{"compound": "InGa5Sb3As3", "space_group": "P3m1", "method": "r2SCAN meta-GGA", "remark": "without LO-TO splitting", "highest optical phonon frequency at Γ [cm^-1]": 253}
{"compound": "tetragonal CaKRbH₄", "space_group": "I4mm, tetragonal", "method": "RS-DDH", "theoretical direct band gap [eV]": 6.017}
{"compound": "monoclinic Nb₂O₃", "space_group": "C2/c, monoclinic", "method": "SCAN+rVV10", "theoretical E_g [eV]": 0.00}
{"compound": "rhombohedral Zn₇S₂Se₂Te₃", "space_group": "R3m, rhombohedral", "method": "PET-OMat-S+D3(BJ) (machine-learned potential)", "remark": "without LO-TO splitting", "highest optical phonon frequency at Γ [cm^-1]": 313}
{"compound": "cubic AlPd", "space_group": "P2₁3, cubic", "system": "strained +2.25% in shear between [110] and [001]", "method": "HSE06 hybrid DFT", "average DOS within approximately ±0.2 eV of the Fermi level [states/eV per atom]": 0.209, "ΔE vs. the undeformed cell [meV per atom]": 1.837, "τ [GPa]": 1.733}
{"compound": "monoclinic V₂MgO₆", "space_group": "C2/m, monoclinic", "system": "pressurized to 8 GPa", "method": "HSE06 hybrid DFT", "theoretical direct band gap [eV]": 3.936}
{"compound": "monoclinic Fe₂Sb₂O₇", "space_group": "C2/m, monoclinic", "method": "DFT (PBEsol)", "remark": "not the ground state", "cell volume per atom [A^3/atom]": 13.8}
{"compound": "monoclinic Pt₂PdRh₃La₃Ca₃", "space_group": "C2, monoclinic", "method": "BEEF-vdW", "average DOS within approximately ±0.4 eV of the Fermi level [states/eV per atom]": 0.396, "CaLaRhPt–CaLaRhPd mixing energy (Amm2 endmembers as reference) [meV per atom]": -1.485}
{"compound": "cubic RuTaAs", "space_group": "F4̄3m, cubic", "system": "under biaxial strain of +1.5% in the (111) plane", "method": "SCAN", "ΔE vs. the undeformed cell [meV per atom]": 8.826, "mean in-plane normal stress in the tension-positive convention [GPa]": 5.507}
{"compound": "orthorhombic ordered W₀.₃₇₅Mo₀.₆₂₅", "space_group": "Fmmm, orthorhombic", "method": "HSE06 hybrid DFT", "heat of formation [eV/atom]": 0.01}
{"compound": "orthorhombic ordered Sc₀.₇₅Al₀.₂₅N", "space_group": "Cmmm, orthorhombic", "method": "HSE06 hybrid DFT", "heat of formation [eV/atom]": -1.85}
{"compound": "Cr3Si-type RhNb₃", "measured": "band gap 0 eV (A15, a metal, no gap)", "method": "sX-LDA", "theoretical E_g [eV]": 0.00}
{"compound": "rhombohedral Ni₂PdCo", "space_group": "R3m, rhombohedral", "system": "under biaxial strain of +2.4% in the (0001) plane", "method": "PBEsol+DMFT", "max. long-lived d moment (PM state) [μ_B]": 1.346, "largest instantaneous d-shell magnetic moment [μ_B]": 1.810, "quasiparticle mass enhancement 1/Z": 2.928}
{"compound": "monoclinic ordered PbSnTe₁.₅Se₀.₅", "space_group": "Cm, monoclinic", "method": "PET-OMAD-S (machine-learned potential)", "heat of formation [eV/atom]": -0.36}
{"compound": "monoclinic AuAsTe₄", "space_group": "C2/m, monoclinic", "system": "uniaxially strained by +0.75% along [100]", "method": "r2SCAN meta-GGA", "min. optical phonon freq. at Γ (imag. as negative) [cm^-1]": 14.15}
{"compound": "orthorhombic ordered Hf₃Te₀.₅Se₁.₅", "space_group": "Amm2, orthorhombic", "method": "r2SCAN+rVV10", "remark": "without LO-TO splitting", "highest optical phonon frequency at Γ [cm^-1]": 210}